Computed values

## HCl adsorbed on bare Re(0001), coverage 0.95 per nm², intact
r2SCAN+rVV10 results
remark: at best metastable, as a reacted form is lower in r2SCAN+rVV10
closest bonding distance of adsorbate Cl to surface Re: 2.70 angstrom
largest Cl-H bond length change upon adsorption: 0.014 angstrom